According to GGA-PBEsol, K₂Ti₂F₄Br₃Cl [I4mm] has an excess enthalpy over a mechanical mixture of P4/mmm KTiF₂Cl₂ and P4/mmm KTiF₂Br₂ of 1.998 meV/atom, a Poisson's ratio from the Hill-averaged bulk and shear moduli of 0.283, a longitudinal wave speed cL in a polycrystal of 4.950 km s⁻¹, a speed of sound (shear waves, polycrystal) of 2.724 km s⁻¹ and a Debye temperature from elastic wave velocities of 322.8 K.